Simulation summary

BC8 elemental silicon, Ru_Si center, 1 in 64; rev-vdW-DF2; calculated occupied-unoccupied gap 0.023 eV
MgCuP (space group No. 129), Si_P center, 25% Si; hybrid DFT (HSE06); calculated occupied-unoccupied gap 0.000 eV
TiPt₃S₃Se₅ (space group No. 8), Bi_Se center (site 5 of 5), 1 in 10; HLE16; calculated occupied-unoccupied gap 0.000 eV
hexagonal dilithium peroxide (space group No. 194), Rh_Li center (site 2 of 2), 1 in 16; r2SCANh; calculated occupied-unoccupied gap 0.158 eV; max. atomic spin moment m_s 0.321 μB
ordered Sn₀.₀₆₂₅Ge₀.₁₈₇₅Si₀.₇₅ (space group No. 8), Siᵢ× center, 48-atom cell; DFT (r2SCAN); calculated occupied-unoccupied gap 0.089 eV
SrBiO₃ (space group No. 146), Liᵢ× center, 30-atom cell; hybrid DFT (HSE06); calculated occupied-unoccupied gap 1.271 eV; net spin magnetisation per cell 1 μB; max. atomic spin moment m_s 0.175 μB
Na₃Sr₃La₃O₂F₁₆ (space group No. 1), middle pair; HISS; calculated occupied-unoccupied gap 4.938 eV; net spin magnetisation per cell 2 μB; max. atomic spin moment m_s 0.918 μB
RbVOBr₄ (space group No. 5); TPSSh; calculated occupied-unoccupied gap 1.597 eV